Calculated properties

We ran DFT (r2SCAN) on N on O's site next to interstitial Li in alpha-quartz SiO2 in P3221 (charge 0) (remark: such values missed their lab check) and found that its initial-state O 1s binding-energy shift from the perfect crystal (one atom 3.6 Å from the defect's centre) is -0.46 eV and its initial-state O 1s binding-energy shift from the perfect crystal (one atom 3.8 Å from the defect's centre) is 0.17 eV. We ran DFT (r2SCAN) on F on O's site next to interstitial F in bixbyite In2O3 in Ia-3 (charge 0) (remark: such values missed their lab check) and found that its initial-state O 1s binding-energy shift from the perfect crystal (one atom 3.3 Å from the defect's centre) is -0.33 eV, its initial-state O 1s binding-energy shift from the perfect crystal (one atom 3.4 Å from the defect's centre) is -0.04 eV, its initial-state O 1s binding-energy shift from the perfect crystal (one atom 3.5 Å from the defect's centre) is 0.13 eV, its initial-state O 1s binding-energy shift from the perfect crystal (one atom 3.9 Å from the defect's centre) is -0.05 eV, its initial-state O 1s binding-energy shift from the perfect crystal (one atom 4.0 Å from the defect's centre) is 0.00 eV and its initial-state O 1s binding-energy shift from the perfect crystal (one atom 5.1 Å from the defect's centre) is 0.19 eV. When the complex formed by a Zr substitutional on Hf and an O interstitial (Zr_Hf–O_i) in m-hafnium oxide (charge 0, on the O site with 3 Hf at 2.04 to 2.14 Å) is calculated with DFT (r2SCAN) (remark: such values missed their lab check), the initial-state O 1s binding-energy shift from the perfect crystal (one atom 1.1 Å from the defect's centre) is 2.27 eV, the initial-state O 1s binding-energy shift from the perfect crystal (one atom 1.6 Å from the defect's centre) is 2.65 eV, the initial-state O 1s binding-energy shift from the perfect crystal (one atom 2.0 Å from the defect's centre) is -0.08 eV, the initial-state O 1s binding-energy shift from the perfect crystal (one atom 2.2 Å from the defect's centre) is 0.12 eV, the initial-state O 1s binding-energy shift from the perfect crystal (one atom 2.4 Å from the defect's centre) is 0.08 eV and the initial-state O 1s binding-energy shift from the perfect crystal (one atom 2.9 Å from the defect's centre) is -0.06 eV. We ran DFT (r2SCAN) on an O-site vacancy (V_O) in α-alumina in R-3c (charge +2) (remark: such values missed their lab check) and found that its initial-state O 1s binding-energy shift from the perfect crystal (one atom 2.9 Å from the defect's centre) is 0.86 eV.